Simulation summary

With ωB97M-V//ωB97X-D3(BJ), we obtain for gaseous Mo(CO)3(CNMe) (name: tricarbonyl(methyl isocyanide)molybdenum) a C 2p share of the extra electron's orbital in the relaxed anion of 48 %, a Mo 4d share of the extra electron's orbital in the relaxed anion of 17 %, a Mo 5s share of the extra electron's orbital in the relaxed anion of 8 %, a N 2p share of the extra electron's orbital in the relaxed anion of 7 %, a O 2p share of the extra electron's orbital in the relaxed anion of 6 % and a share of the extra electron's orbital in the relaxed anion that lies outside the free atoms' occupied shells of 8 %.
With ωB97M-V//ωB97X-D3(BJ), we obtain for gaseous Ga(allyl)2 (name: bis(allyl)gallium) a C 2p share of the extra electron's orbital in the relaxed anion of 38 %, a Ga 4p share of the extra electron's orbital in the relaxed anion of 30 %, a Ga 4s share of the extra electron's orbital in the relaxed anion of 24 % and a root-mean-square radius of the extra electron's orbital in the relaxed anion of 2.4 Å.
Calculations on gaseous Ni(vtms)(CO)2 (name: dicarbonyl(vinyltrimethylsilane)nickel) with ωB97M-V//ωB97X-D3(BJ) yield a C 2p share of the extra electron's orbital in the relaxed anion of 61 %, a O 2p share of the extra electron's orbital in the relaxed anion of 17 %, a Ni 3d share of the extra electron's orbital in the relaxed anion of 5 %, a share of the extra electron's orbital in the relaxed anion that lies outside the free atoms' occupied shells of 12 % and a root-mean-square radius of the extra electron's orbital in the relaxed anion of 2.3 Å.
Calculations on gaseous AuMe3 (name: trimethylgold) with ωB97M-V//ωB97X-D3(BJ) yield a C 2p share of the extra electron's orbital in the relaxed anion of 50 %, a Au 5d share of the extra electron's orbital in the relaxed anion of 19 %, a Au 6s share of the extra electron's orbital in the relaxed anion of 16 %, a C 2s share of the extra electron's orbital in the relaxed anion of 7 %, a share of the extra electron's orbital in the relaxed anion that lies outside the free atoms' occupied shells of 7 % and a root-mean-square radius of the extra electron's orbital in the relaxed anion of 2.1 Å.
With ωB97M-V//ωB97X-D3(BJ), we obtain for gaseous SiF3(NCO) (name: trifluoro(isocyanato)silane) a C 2p share of the extra electron's orbital in the relaxed anion of 28 %, a O 2p share of the extra electron's orbital in the relaxed anion of 22 %, a N 2p share of the extra electron's orbital in the relaxed anion of 20 %, a C 2s share of the extra electron's orbital in the relaxed anion of 16 %, a share of the extra electron's orbital in the relaxed anion that lies outside the free atoms' occupied shells of 12 % and a root-mean-square radius of the extra electron's orbital in the relaxed anion of 1.6 Å.
With ωB97M-V//ωB97X-D3(BJ), we obtain for gaseous Al(Me-amd) (name: (N,N'-dimethylacetamidinato)aluminium) (remark: the ion is at best metastable) a C 2p share of the extra electron's orbital in the relaxed anion of 36 %, a Al 3p share of the extra electron's orbital in the relaxed anion of 30 %, a N 2p share of the extra electron's orbital in the relaxed anion of 16 %, a H 1s share of the extra electron's orbital in the relaxed anion of 8 %, a share of the extra electron's orbital in the relaxed anion that lies outside the free atoms' occupied shells of 6 % and a root-mean-square radius of the extra electron's orbital in the relaxed anion of 2.4 Å.
Calculations on gaseous Mo(C2H4)(CO)3 (name: tricarbonyl(ethylene)molybdenum) with ωB97M-V//ωB97X-D3(BJ) yield a C 2p share of the extra electron's orbital in the relaxed anion of 50 %, a Mo 4d share of the extra electron's orbital in the relaxed anion of 25 %, a O 2p share of the extra electron's orbital in the relaxed anion of 12 %, a share of the extra electron's orbital in the relaxed anion that lies outside the free atoms' occupied shells of 6 % and a root-mean-square radius of the extra electron's orbital in the relaxed anion of 2.2 Å.
Calculations on gaseous AlMe2(Me-amd) (name: (N,N'-dimethylacetamidinato)dimethylaluminium) with ωB97M-V//ωB97X-D3(BJ) (remark: the ion is at best metastable) yield a C 2p share of the extra electron's orbital in the relaxed anion of 41 %, a N 2p share of the extra electron's orbital in the relaxed anion of 25 %, a H 1s share of the extra electron's orbital in the relaxed anion of 12 %, a C 2s share of the extra electron's orbital in the relaxed anion of 6 %, a Al 3p share of the extra electron's orbital in the relaxed anion of 5 % and a share of the extra electron's orbital in the relaxed anion that lies outside the free atoms' occupied shells of 11 %.